Calculated properties

[r2SCAN] GaInSeS (space group Ima2) (remark: doubtful: the cell and its end members may not have kept one structure): enthalpy of mixing ΔH_mix from the I4/mcm end members InGaSe2 and InGaS2 = 3.247 meV atom⁻¹